First-principles data

## MoPd3 in Pmm2
r²SCAN results
unit-cell parameter a: 2.737 Å
length of lattice vector b: 4.488 Å
cell length c: 4.851 Å
crystal density: 11.57 g/cm³
⟨d_NN⟩: 2.698 Å

## CsYIn2I4Br2 in P1
GGA-PBEsol results
unit-cell parameter a: 8.250 Å
length of lattice vector b: 8.286 Å
cell length c: 8.654 Å
crystal density: 4.192 g/cm³
⟨d_NN⟩: 3.037 Å
smallest first-neighbour distance of indium: 3.232 Å

## In3Al3PAs5 in P3m1
r²SCAN results
unit-cell parameter a: 4.129 Å
cell length c: 20.42 Å
crystal density: 4.577 g/cm³
⟨d_NN⟩: 2.483 Å

## indium bismuth telluride InBiTe2 in R3m
r²SCAN results
unit-cell parameter a: 4.457 Å
cell length c: 24.79 Å
crystal density: 6.764 g/cm³
⟨d_NN⟩: 3.163 Å

## LaScO3 (lanthanum scandate) in P-6m2
r²SCAN results
unit-cell parameter a: 5.979 Å
cell length c: 3.011 Å
crystal density: 4.131 g/cm³
⟨d_NN⟩: 2.221 Å
average bond length from Sc to its 6 closest atoms: 2.174 Å
lab value: LaScO3 (perovskite, Pnma): density = 5.786 g/cm³ (from unit-cell volume)

## TiSi4C5 in P3m1
r²SCAN results
unit-cell parameter a: 3.115 Å
cell length c: 12.93 Å
crystal density: 3.365 g/cm³
⟨d_NN⟩: 1.902 Å

## HfMoSi2C4 in P3m1
r²SCAN results
unit-cell parameter a: 3.224 Å
cell length c: 10.96 Å
crystal density: 6.371 g/cm³
⟨d_NN⟩: 1.942 Å
smallest first-neighbour distance of silicon: 1.843 Å
longest Si bond length in the first coordination shell: 1.958 Å

## zirconium tin oxide ZrSnO4 in Cmmm, under an applied pressure of 4 GPa
HSE results
unit-cell parameter a: 6.733 Å
length of lattice vector b: 6.800 Å
cell length c: 3.197 Å
crystal density: 6.215 g/cm³
⟨d_NN⟩: 2.056 Å
smallest first-neighbour distance of zirconium: 2.075 Å

## GeSe (germanium selenide) in P3m1
r²SCAN+rVV10 results
unit-cell parameter a: 3.654 Å
cell length c: 4.567 Å
crystal density: 4.766 g/cm³
⟨d_NN⟩: 2.547 Å
lab value: GeSe (orthorhombic, Pnma): density = 5.52 g/cm³

## ordered AlAs0.8Sb0.2 in I-4, ε_[001] = -1.6%, uniaxial
r²SCAN results
unit-cell parameter a: 9.178 Å
cell length c: 5.685 Å
crystal density: 3.859 g/cm³
⟨d_NN⟩: 2.477 Å
smallest first-neighbour distance of arsenic: 2.458 Å
longest As bond length in the first coordination shell: 2.470 Å

## sodium manganese tin sulfide Na2MnSnS4 in I-4, (001) in-plane biaxial strain of +3%
HSE results
unit-cell parameter a: 6.566 Å
cell length c: 9.584 Å
crystal density: 2.796 g/cm³
⟨d_NN⟩: 2.513 Å
smallest first-neighbour distance of tin: 2.400 Å
longest Sn bond length in the first coordination shell: 2.400 Å

## CsNO3 (cesium nitrate) in Pmmn, (100) in-plane biaxial strain of +2%
r²SCAN results
unit-cell parameter a: 5.514 Å
length of lattice vector b: 6.296 Å
cell length c: 5.187 Å
crystal density: 3.595 g/cm³
⟨d_NN⟩: 1.652 Å
smallest first-neighbour distance of nitrogen: 1.254 Å
lab value: unstrained CsNO3 (α): density = 3.685 g/cm³ (293 K)

## intermetallic TaVGa in Imma, (100) in-plane biaxial strain of +0.5%
r²SCAN results
unit-cell parameter a: 4.923 Å
length of lattice vector b: 5.074 Å
cell length c: 7.291 Å
crystal density: 11.00 g/cm³
⟨d_NN⟩: 2.638 Å
smallest first-neighbour distance of vanadium: 2.462 Å

## H3SBr in R3m
HSE06+D3 results
unit-cell parameter a: 5.490 Å
cell length c: 9.072 Å
crystal density: 2.418 g/cm³
⟨d_NN⟩: 1.556 Å
average bond length from Br to its 3 closest atoms: 2.244 Å

## Ba3HfZrTiO9 in P3m1, (0001) in-plane biaxial strain of +1%
HSE results
unit-cell parameter a: 5.871 Å
cell length c: 7.081 Å
crystal density: 6.862 g/cm³
⟨d_NN⟩: 2.205 Å
smallest first-neighbour distance of titanium: 1.992 Å
longest Ti bond length in the first coordination shell: 1.997 Å

## intermetallic TaNi in P4/nmm, (001) in-plane biaxial strain of +1.5%
r²SCAN results
unit-cell parameter a: 3.187 Å
cell length c: 5.696 Å
crystal density: 13.76 g/cm³
⟨d_NN⟩: 2.586 Å
smallest first-neighbour distance of nickel: 2.586 Å
longest Ni bond length in the first coordination shell: 2.622 Å

## L10 NiFe in P4/mmm, +1.5% biaxial strain in the (110) plane
r²SCAN results
unit-cell parameter a: 2.507 Å
cell length c: 3.580 Å
crystal density: 8.458 g/cm³
⟨d_NN⟩: 2.496 Å
smallest first-neighbour distance of nickel: 2.496 Å
longest Ni bond length in the first coordination shell: 2.543 Å
lab value: unstrained NiFe (tetrataenite, P4/mmm): density = 8.275 g/cm³ (calculated from cell); unstrained NiFe (tetrataenite, tetraauricupride type, P4/mmm): a = 2.533, c = 3.582 Å (primitive tetragonal cell, Z=1)

## Pb4SnS4Se in R-3m, (0001) in-plane biaxial strain of +2%
r²SCAN results
unit-cell parameter a: 4.315 Å
cell length c: 50.74 Å
crystal density: 7.030 g/cm³
⟨d_NN⟩: 2.998 Å
smallest first-neighbour distance of selenium: 3.081 Å
longest Se bond length in the first coordination shell: 3.081 Å

## ordered Ba0.5Sr0.5GaAl in P4mm
r²SCAN results
unit-cell parameter a: 4.440 Å
cell length c: 8.053 Å
crystal density: 4.375 g/cm³
⟨d_NN⟩: 2.912 Å
average bond length from Ga to its 4 closest atoms: 2.722 Å

## B3As2Sb in I-4m2
r²SCAN results
unit-cell parameter a: 3.495 Å
cell length c: 14.88 Å
crystal density: 5.558 g/cm³
⟨d_NN⟩: 2.121 Å
smallest first-neighbour distance of boron: 2.098 Å
longest B bond length in the first coordination shell: 2.226 Å

## ordered Mg0.5Hg0.5S in R-3m
HSE results
unit-cell parameter a: 3.971 Å
cell length c: 21.42 Å
crystal density: 4.921 g/cm³
⟨d_NN⟩: 2.387 Å

## Y2PtAg in Amm2
r²SCAN results
unit-cell parameter a: 4.606 Å
length of lattice vector b: 3.782 Å
cell length c: 10.65 Å
crystal density: 8.601 g/cm³
⟨d_NN⟩: 2.940 Å

## hafnium tin oxide HfSnO4 in Cmmm, under an applied pressure of 2.5 GPa
r²SCAN results
unit-cell parameter a: 6.738 Å
length of lattice vector b: 6.789 Å
cell length c: 3.190 Å
crystal density: 8.220 g/cm³
⟨d_NN⟩: 2.063 Å
smallest first-neighbour distance of oxygen: 2.055 Å

## intermetallic SrPdAu4 in F-43m
r²SCAN results
unit-cell parameter a: 7.838 Å
crystal density: 13.55 g/cm³
⟨d_NN⟩: 2.922 Å